{"compound": "C3H12TlN", "space_group": "R3m", "system": "at 3 GPa", "method": "LDA", "remark": "doubtful", "me* [m0]": 2.59}
{"compound": "Zn4InAlO7", "space_group": "P6_3/mmc", "method": "PBEsol", "me* [m0]": 0.22}
{"compound": "C12H12N2Te2", "space_group": "P-1", "system": "+2.4% uniaxial strain along [001]", "method": "HSE06+D3(BJ)", "me* [m0]": 1.04}
{"compound": "Rb2AsSiH", "space_group": "P2_1/m", "method": "TPSS", "me* [m0]": 0.24}
{"compound": "YHfNO2", "space_group": "I2_12_12_1", "method": "AM05", "me* [m0]": 0.55}
{"compound": "K2CaI4", "space_group": "I4/mmm", "method": "MS-B86bl", "me* [m0]": 0.51}
{"compound": "Pb2ScBiO6", "space_group": "R-3", "system": "+1.5% axial strain along [0001] at fixed cross-section", "method": "HSE06", "me* [m0]": 0.55}
{"compound": "NaLaIn2I6", "space_group": "R3", "method": "LDA+U", "remark": "doubtful", "me* [m0]": 4.08}
{"compound": "weberite-type La3NbO7", "space_group": "Pnma", "system": "ε_biax = +2.4% in the (100) plane, all other strains zero", "method": "PBEsol", "remark": "doubtful", "me* [m0]": 1.44}
{"compound": "C28H12F4N4O2S2", "space_group": "P-1", "system": "at 4 GPa", "method": "r2SCAN+D3(BJ)", "remark": "doubtful: two programs disagree under rVV10", "me* [m0]": 1.23}
{"compound": "CaCdPH", "space_group": "P6_3mc", "method": "TASK", "me* [m0]": 0.45}
{"compound": "Pb2Mg2SSe3", "space_group": "P4mm", "system": "at 6 GPa", "method": "mTASK", "me* [m0]": 0.31}
{"compound": "C20H14N2", "space_group": "P-1", "system": "at 3 GPa", "method": "r2SCAN+D3(BJ)-ATM", "me* [m0]": 2.21}
{"compound": "Ga2Al3BAs6", "space_group": "Cm", "method": "AM05", "me* [m0]": 0.19}
{"compound": "C26H18N4Ni", "space_group": "Cmc21", "system": "at 6 GPa", "method": "r2SCAN", "me* [m0]": 1.76}
{"compound": "ordered Al1.5Ga0.5Se3", "space_group": "Cm", "system": "biaxially strained by +3% in the (001) plane", "method": "GLLB-SC", "remark": "doubtful", "me* [m0]": 0.35}
{"compound": "ordered GaSe0.5S0.5", "space_group": "R3m", "method": "LDA", "remark": "doubtful", "me* [m0]": 0.34}
{"compound": "Rb2LiInH6", "space_group": "Fm-3m", "method": "HSE12", "me* [m0]": 0.39}
{"compound": "KTl2TaSe4", "space_group": "I-42m", "system": "with the lattice vectors of RbTl2TaSe4", "method": "r2SCAN", "remark": "doubtful", "me* [m0]": 1.07}
{"compound": "ThSeF2", "space_group": "Pmmn", "system": "with the lattice vectors of ThSF2", "method": "PBEsol", "remark": "doubtful", "me* [m0]": 1.47}
{"compound": "CsNa5As2", "space_group": "Immm", "method": "r2SCAN", "me* [m0]": 0.11}
{"compound": "Lu6TeO12", "space_group": "R-3", "system": "with the lattice vectors of Sc6TeO12", "method": "r2SCAN", "me* [m0]": 0.77}
{"compound": "TlInCl6", "space_group": "C2", "system": "ε_biax = -3.6% in the (001) plane, all other strains zero", "method": "r2SCAN+D3(BJ)", "me* [m0]": 0.78}
{"compound": "Ga2Al4P5As", "space_group": "Cm", "method": "PBEsol", "remark": "doubtful", "me* [m0]": 0.33}